{"formula": "orthorhombic InVO4", "xc": "r²SCAN", "shear modulus G [GPa]": 45, "elastic modulus [GPa]": 115}
{"formula": "Gd3ScO6", "sg": "Cmc21", "xc": "derived from displacements and Berry phases for the dielectric response (r2SCAN)", "ω_min of the polar optical modes [cm⁻¹]": 85}